{"compound": "monoclinic ScLuLa2O6", "space_group": "Pm", "method": "GGA-PBEsol", "remark": "doubtful", "hole mass (harmonic mean over directions) [m_e]": 2.529}